We ran PET-OMat-S (machine-learned potential) on cubic Al2ScZn [F-43m] (remark: without LO-TO splitting) and found that its highest optical phonon frequency at Γ is 266 cm⁻¹. We ran PBEsol on trigonal Ba3In3Ge2SbO14 [P321] (remark: without LO-TO splitting) and found that its highest optical phonon frequency at Γ is 768 cm⁻¹. When tetragonal Ca2AuPd [P4/mmm] is calculated with LDA (remark: without LO-TO splitting), the highest optical phonon frequency at Γ is 219 cm⁻¹. When monoclinic Ge3TiO8 [P2/m] is calculated with r2SCAN (remark: without LO-TO splitting), the highest optical phonon frequency at Γ is 843 cm⁻¹. We ran PBEsol on orthorhombic CoNiAg [Imm2] (on the lattice of CoNiCu) (remark: without LO-TO splitting) and found that its highest optical phonon frequency at Γ is 334 cm⁻¹. When SrB2PtO6 [R-3] (at 4 GPa) is calculated with r2SCAN (remark: without LO-TO splitting), the highest optical phonon frequency at Γ is 1299 cm⁻¹. We ran MACE-MPA-0+D3(BJ) (machine-learned potential) on monoclinic dialuminum trisulfide [C2/m] (-3% biaxial strain in the (001) plane) (remark: without LO-TO splitting) and found that its highest optical phonon frequency at Γ is 557 cm⁻¹. When monoclinic BaLaF5 [C2/c] is calculated with HSE06 (remark: without LO-TO splitting), the highest optical phonon frequency at Γ is 418 cm⁻¹.